Calculated properties

When AuZnI₃ in #12 (keeping the InZnI₃ lattice) is calculated with GW (G₀W₀@r2SCAN) (remark: doubtful: a control may not isolate what it is meant to, or may not be quite as described), the absorption edge at α = 10 μm⁻¹ is 4.179 eV, the power reflection coefficient at 589 nm is 12.56 %, the optical constant n at 589 nm is 2.098, the imaginary refractive index (589 nm) is 0.000, the optical constant n at 193 nm is 2.592 and the imaginary refractive index (193 nm) is 1.165.
We ran SevenNet-0 (machine-learned potential) on Nb₅Pd in #65 and found that its cell volume per atom is 17.8 Å^3/atom.
We ran SevenNet-l3i5 (machine-learned potential) on ZnHg₄S₂Se₃ in #119 (remark: without LO-TO splitting) and found that its highest-frequency Γ mode without LO–TO splitting is 242 cm-1.
We ran r2SCAN-L on RhPtAgAl in F-43m and found that its E_f is -0.23 eV per atom.
When Si₄CSn₂Ge in #1 (Cm configuration, 33% heteroatomic pairs) is calculated with HSE06, the calculated bandgap is 0.00 eV.
We ran MACE-MPA-0 (machine-learned potential) on Cu₂TlAlSe₄ in #39 and found that its K0 is 48 GPa.
When ZrVPd₂Si₄ in #47 is calculated with PET-OMAD-S (machine-learned potential), the Voigt–Reuss–Hill shear modulus is 42.53 GPa, the Young's modulus (Voigt–Reuss–Hill average) is 117.3 GPa, the isotropic Poisson ratio (VRH) is 0.379, the polycrystalline longitudinal elastic wave velocity vl is 5.642 km/s, the polycrystalline shear wave velocity is 2.491 km/s and the Debye temperature from elastic constants is 346.1 K.
When Si₂CN₄ in #41 (+1% uniaxial deformation along [010], cell otherwise fixed) is calculated with r2SCAN (remark: doubtful), the hole effective mass (harmonic mean over directions) is 2.054 m₀.